{"formula": "α-quartz silicon(IV) oxide", "sg": "P3_221", "case": "(Ga_Si + Al_Si) complex", "xc": "HSE06", "trap level E_t − E_v (0/-) [eV]": 1.20, "trap depth E_c − E_t (0/-) [eV]": 6.59, "trap level E_t − E_v (-/2-) [eV]": 3.39, "trap depth E_c − E_t (-/2-) [eV]": 4.39}
{"formula": "rutile tin(IV) oxide", "case": "interstitial Pd diffusion, q = +2", "xc": "r2SCAN", "migration energy (E_m) parallel to [0 0 1] [eV]": 0.89, "activation barrier for 3D migration (upper bound) [eV]": 1.45}
{"formula": "Al2O3", "case": "Cl migration by the vacancy mechanism, θ-phase, on O's site, paired with a vacancy of O, charge +3", "xc": "CCSD(T) embedded in RPA+", "remark": "r2SCAN's value in the smaller cell, where this and the later corrections are taken, differs from the larger cell's by 0.23 eV; this method missed its lab check", "energy barrier to migration along [0 1 0] [eV]": 2.46}
{"formula": "L12 Fe3Ga", "sg": "Pm-3m", "case": "(111) surface, ending in Fe3Ga over Fe3Ga", "xc": "r2SCAN", "magnetization integrated within the sphere around each topmost Fe atom [μB]": 2.84}
{"formula": "(10-10) trigonal PdLaSbO6 surface", "sg": "P-31c", "case": "terminated by a half-occupied layer of La2O4, with PdSb beneath, from the bulk band edges", "xc": "HSE06", "electron affinity (EA) [eV]": 3.44}
{"formula": "C", "case": "Na migration by the interstitial mechanism, diamond-cubic, charge +1", "xc": "RPA+ on r2SCAN's orbitals", "migration energy E_m for 3D transport [eV]": 2.11}
{"formula": "(110) tetragonal copper iron disulfide surface", "sg": "I-42d", "case": "CuFeS2-terminated, with CuFeS2 beneath, from the bulk band edges", "xc": "HSE06", "IP [eV]": 6.69}
{"formula": "MnSiF6", "sg": "R-3", "case": "(0001) surface, ending in half a plane of Mn over 3 F, from the bulk band edges", "xc": "r2SCAN+U", "IP [eV]": 8.61}